First-principles data

1. CaSiF₆·2H₂O (P2₁/c, No. 14): r²SCAN shifted to the HSE06 gap onset of direct absorption at 1 per μm 9.08 eV, calculated onset above band gap 0.13 eV, onset of direct absorption at 10 per μm 10.42 eV, direct absorption at 589 nm 0.00 per μm, efficiency of an ideal solar cell 0.5 μm thick by direct absorption 0.0 %
2. LiTl₂SrI₅ (Cmc2₁, No. 36): r²SCAN+rVV10 field gradient Vzz (Li) 0.068 ×10²¹ V/m², field gradient's asymmetry (Li) 0.30, quadrupole coupling size (Li) 0.066 MHz, highest NQR line (Li) 0.033 MHz, field gradient Vzz (Sr) 1.16 ×10²¹ V/m², field gradient's asymmetry (Sr) 0.88
3. Rb2CoCl5 (P2/m): r²SCAN+U+rVV10 hole mass (along c) 0.99 m_e, hole mass (along b) 1.0 m_e
4. Sr₂LaMoO₆ (P2₁/c, No. 14): r²SCAN+U calculated least direct gap 1.28 eV
5. TiMoSn₄ (I4/mcm, No. 140): DFT (r2SCAN) permittivity at 633 nm (ε1) 6.7, permittivity at 633 nm (ε2) 22
6. Ca3PBr3 (P21/m): hybrid DFT (HSE06) calculated band gap 2.59 eV
7. Rb₂MnFeBr₆ (C2/m, No. 12): r²SCAN+U+rVV10 mean electron effective mass 0.83 electron masses
8. ZrAl₂B₆ (P6/mmm, No. 191): DFT (r2SCAN) reflectance (450 nm) 45 %, reflectance (550 nm) 46 %, reflectance (633 nm) 54 %, reflectance (650 nm) 55 %
9. Zr₃Au₂Al (Fd3̄m, No. 227): DFT (r2SCAN) unscreened plasma energy of free electrons 1.85 eV, plasmonic quality −ε1/ε2 at 633 nm 0.26, sunlight absorbed by an opaque piece 42 %, daylight through a 10 nm film 28 %, mean interband ε2 from 800 to 2500 nm 44
10. SrPb2OsO6 (P21/c): DFT (r2SCAN) states at Fermi level with spin-orbit coupling 0.23 per eV per atom
11. HoCo3B2 (P6/mmm): DFT (r2SCAN) elastic constant (C11) 410 GPa, elastic constant (C12) 101 GPa, elastic constant (C13) 136 GPa, elastic constant (C33) 346 GPa, elastic constant (C44) 148 GPa
12. RbGdO₂ (R3̄m, No. 166): DFT (r2SCAN) elastic constant (C11) 183 GPa, elastic constant (C12) 54.5 GPa, elastic constant (C13) 35.7 GPa, elastic constant (C33) 142 GPa, elastic constant (C44) 31.5 GPa, elastic constant (C14) 5.3 GPa
13. TiTaGaC (P-6m2): DFT (r2SCAN) unscreened plasma energy of free electrons 3.30 eV, least unscreened plasma energy over polarisations 2.57 eV, lowest plasmon 20.17 eV, sunlight absorbed by an opaque piece 47 %, daylight through a 10 nm film 27 %, width of hyperbolic range 0.00 eV
14. CdPb₂O₂At₂ (C2/m, No. 12): r²SCAN+rVV10 calculated least direct gap 2.35 eV, calculated band gap with spin-orbit coupling 1.48 eV, calculated least direct gap with spin-orbit coupling 1.57 eV
15. PbSe₂ (I4/mcm, No. 140): r²SCAN+rVV10 colour CIELAB (L*) 69, colour CIELAB (a*) -1, colour CIELAB (b*) -2, colour CIELAB (C*) 2
16. Y₃Mg₂Ga (P3̄m1, No. 164): DFT (r2SCAN) resistivity times mean free path along worst axis 20.5 ×10⁻¹⁶ Ω m²